First-principles data

compound  symmetry  system  functional  remark  result
β-silicon nitride  -  Ge replacing N (GeN), N site surrounded by 3 Si atoms averaging 1.73 Å away, m_tot(q = 0) = 1 μB, m_tot(q = -1) = 0 μB, q = -1 not in its ground-state configuration  HISS  one charge is never the lowest (negative U); such values missed their lab check  relaxation energy in charge state 0, from the equilibrium geometry of charge state -1 0.75 eV; Huang–Rhys factor for lattice relaxation after the charge-state change -1 → 0, evaluated in charge state 0 9.0; accepting-mode phonon energy ħΩ for charge state 0, along the 0/-1 configuration coordinate 74 meV; relaxation energy in charge state -1, from the equilibrium geometry of charge state 0 0.76 eV; Huang–Rhys factor for lattice relaxation after the charge-state change 0 → -1, evaluated in charge state -1 9.0; accepting-mode phonon energy ħΩ for charge state -1, along the 0/-1 configuration coordinate 75 meV
Br atom elimination from GaClBr upon gas-phase electron capture to leave the GaCl⁻ anion  -  -  PBE0-D3(BJ)//ωB97X-D3(BJ)  not checked against measurements  thermodynamic threshold energy at 0 K 1.34 eV
SiH3Cl_ads → SiH3_ads + Cl_ads on silicon-terminated TiSi2(111) with the C54 structure  -  -  optB88-vdW//rev-vdW-DF2  the same calculation in rev-vdW-DF2 missed its lab check; a pose with a barely broken bond is lower  reaction barrier measured from the adsorbed reactant 0.37 eV
BaCu2As2  I4/mmm  r2SCAN structure  r2SCAN  -  ballistic conductance per unit area across the (001) plane 0.359 ×10¹⁵ S/m²; ballistic conductance per unit area across the (100) plane 0.546 ×10¹⁵ S/m²; ballistic conductance per unit area across the (110) plane 0.533 ×10¹⁵ S/m²; ballistic conductance per unit area across the (101) plane 0.530 ×10¹⁵ S/m²; ballistic conductance per unit area across the (111) plane 0.531 ×10¹⁵ S/m²
a-InGaZnO4 (low density, 5.53 g/cc)  -  H atom (neighbours Ga at 1.69 Å (which has 4 O), Zn at 1.77 Å (3 O); nearest O at 2.62 and 2.69 Å) at an O vacancy holding one H (charge +1; as H on metal; the missing O was bonded to 1 In, 1 Ga and 2 Zn; nearest metals Ga at 1.9 Å, Zn at 2.0 Å, In at 2.3 Å, Zn at 2.6 Å and Ga at 3.5 Å)  HSE06 on r2SCAN geometries  such values missed their lab check, which had only other elements; a learned potential made the glass  ²H quadrupole coupling C_Q (eQV_zz/h) 0.059 MHz; η (EFG) 0.55
reaction intermediate of TiBr4 + BCl3 → TiBr3Cl + BBrCl2 (ligand exchange, gas phase)  -  spin multiplicity 1, containing both the breaking and the forming bonds  r2SCAN-D4//ωB97X-D3(BJ)  not checked against measurements  enthalpy relative to the separated reactants at 298 K 40.7 kJ/mol
clean tungsten (110) surface  -  reaction MoO2Cl2 → MoOCl2* + O* at a full inhibitor layer of 3-hexyne (bound by hexyne → C6H9* + ½ H2; 3.4 per nm²), 1.48 nm² periodic slab, gas held at 10 Pa  transition-state theory on r2SCAN+rVV10  not checked against measurements; from a constrained structure, not a true saddle; the top may be a constrained point on the way into the layer; with estimated vibrations  log10 of the site-normalized net reaction rate in s⁻¹ at 250 °C, with competing channels neglected 1.9; log10 of the site-normalized net reaction rate in s⁻¹ at 400 °C, with competing channels neglected 1.3; log10 of the site-normalized net reaction rate in s⁻¹ at 550 °C, with competing channels neglected 1.0
Ne–S pair (neutral atoms, isolated)  -  lowest state found, referenced to the free atoms  scalar-relativistic ωB97M-V  not checked against measurements  E_int at R = 2.4 Å 0.268 eV; E_int at R = 2.6 Å 0.115 eV; E_int at R = 2.8 Å 0.044 eV
gaseous FeI  -  name: iron monoiodide  ωB97M-V//ωB97X-D3(BJ)  a ground state's spin is unsure  Eel(quartet) − Eel(sextet) -0.26 eV
ScNi2Ga  No. 225  r²SCAN geometry  HSE06 + Boltzmann transport with a constant relaxation time  the same calculation in r2SCAN missed its lab check on Hall coefficients for a constant mean free path  weak-field ordinary Hall coefficient at 295 K 0.570 ×10⁻¹⁰ m³/C
initially bare Si(100), with buckled dimers (p(2×2)), after adsorbing 6.8 HF per nm²  -  reaction HF(g) → HF(surface, split or whole), 1.18 nm² cell  HSE06//r2SCAN+rVV10  r2SCAN+rVV10 missed its lab check on metals; a rebuilt layer, which a real surface needn't reach  avg. reaction energy, zero to current coverage -2.20 eV; average reaction energy from 5.1 per nm² to this coverage -1.43 eV
wurtzite gallium nitride  -  K replacing Ga (KGa), overall spin moment 1 μB when the defect charge is +1, 2 μB when it is 0  DD-r2SCAN  the spin is unsure; may be a broken-symmetry spin state; such values missed their lab check  vertical optical emission energy, conduction band to defect, charge +1 before capture 1.98 eV; E_opt (vertical), electron photoionization to the conduction band from charge 0 3.30 eV; vertical emission energy for radiative capture of a hole by the defect in charge state 0 0.39 eV; vertical photoionization energy for hole emission from charge state +1 1.71 eV
an O vacancy near the interface of Al2O3 on Si(001)  -  1.4 Å into the amorphous Al2O3 from interface 1, the upper (001) face of Si against Al2O3, at a site bonded to 2 Al + 1 Si, Fermi level at the VBM of Si, against O2 molecules  r2SCAN  one site in one model; a nearby site is lower; a lower state of another sort isn't counted; not checked against measurements  E_f (q = 0) 5.71 eV
diffusion of the interstitial O in bulk CsCl-type RuAl  -  -  r2SCAN  not checked against measurements  migration activation energy 1.60 eV
wurtzite-structure ZnO with 50% of its cation sites occupied by Mg  -  (0001) film, 0% epitaxial strain, one Zn24Mg24O48 SQS supercell  r2SCAN  not checked against measurements  static dielectric tensor component ε11 = ε22 at constant strain (3 ∥ c) 6.75; static dielectric constant along c at fixed strain 7.82
half-Heusler MgNiBi  -  -  RPBE + Boltzmann transport  the same calculation in r2SCAN missed its lab check  phonon-limited electrical resistivity at 295 K 11.4 μΩ-cm; phonon-limited electrical resistivity at 373 K 14.7 μΩ-cm; phonon-limited electrical resistivity at 673 K 27.3 μΩ-cm
gaseous ZrCl2Br2  -  name: dibromodichlorozirconium  binary-encounter-Bethe (BEB) theory on Hartree-Fock orbitals with an ωB97M-V threshold  not checked against measurements; Hartree-Fock's electronic state may differ from DFT's  total electron-impact ionization cross section Q_ion(12 eV) 0.135 Å²; total electron-impact ionization cross section Q_ion(15 eV) 2.04 Å²; total electron-impact ionization cross section Q_ion(20 eV) 6.60 Å²; total electron-impact ionization cross section Q_ion(30 eV) 12.0 Å²; total electron-impact ionization cross section Q_ion(50 eV) 16.1 Å²; total electron-impact ionization cross section Q_ion(70 eV) 16.7 Å²
monoclinic HfO2  P21/c  interstitial H, net spin 0 μB at charge +1 and 1 μB at charge 0, in a metastable form at charge 0  HISS  one charge is never the lowest (negative U); such values missed their lab check  relaxation energy in charge state +1, from the equilibrium geometry of charge state 0 1.13 eV; Huang–Rhys factor for lattice relaxation after the charge-state change 0 → +1, evaluated in charge state +1 28; accepting-mode phonon energy ħΩ for charge state +1, along the +1/0 configuration coordinate 34 meV; accepting-mode phonon energy ħΩ for charge state 0, along the +1/0 configuration coordinate 31 meV
adsorbate-free Ir(111)  -  N atom (in C6H18HfN3; bonded to 2 C and Hf, and to Ir of the surface; one of 2 alike) of the adsorbed product of the step Hf(NMe2)4 → Hf(NMe2)3* + NMe2*, adsorbate coverage of 0.98 per nm²  r2SCAN+rVV10  the product may have lower forms  bond distance R(N–C) 1.47 angstrom; bond distance R(N–Hf) 2.13 angstrom; bond length between adsorbate N and surface Ir 2.22 angstrom; height z (z = 0 at the top heavy atom of the adsorbate-free surface) 2.4 angstrom
BN  F-43m  interstitial H, charge -1, no free-carrier scattering, 1e20 defects/cm³  HSE06 (partly with r2SCAN force constants) + T-matrix and Boltzmann transport  the same calculation in r2SCAN missed its lab check on dopants that give free carriers; the defect's scattering is probably a little low  phonon thermal conductivity at 300 K including only the defect's force-constant perturbation and not its mass 475 W/m·K
rock-salt phase of GaN containing 4.17 at.% Mg (cation basis) and 4.17 at.% O (anion basis)  -  unstressed, disorder represented by a single Ga46Mg2N46O2 quasirandom cell  PBEsol  the same calculation in r2SCAN+rVV10 missed its lab check  energy difference from the wurtzite phase, E − E_wurtzite 782.8 meV per formula unit
the gas-phase protolysis MoO2Cl2 + CH3CH(CH3)OH → MoO2(CH3CH(CH3)O)Cl + HCl  -  -  ωB97M-V//ωB97X-D3(BJ)  this method missed its lab check on transition metals' reaction enthalpies  ΔrH(298 K) -6.2 kJ/mol; reaction free energy ΔG at 100 °C and 1 bar 5.4 kJ/mol; reaction free energy ΔG at 200 °C and 1 bar 9.2 kJ/mol; reaction free energy ΔG at 300 °C and 1 bar 12.9 kJ/mol; reaction free energy ΔG at 400 °C and 1 bar 16.7 kJ/mol
4H-SiC  P63mc  Pd on Si's site, on the hexagonal site of Si, net spin 3 μB at charge -1 and 2 μB at charge -2  r2SCAN  -  generalised configuration coordinate offset ΔQ between the -1 and -2 charge states 0.60 amu^½ Å; max. atomic displacement, -1/-2 0.07 angstrom
intermediate in the aqueous oxidation of the Ge-Ge bond of GeH2F-GeH3 (a cluster model of germanium) by peracetic acid  -  3 further explicit waters, etchant at 1 mol/L, multistep oxidation; at this point: adduct  ωB97M-V/SMD//B3LYP-D4  -  Ge-Ge WBO (bond to leaving group) 0.96; intrinsic atomic orbital (IAO) charge on the Ge center 0.70 e; partial charge on the leaving germanium from intrinsic atomic orbital analysis 0.25 e; Wiberg bond index (WBI) for the new Ge-O bond 0.44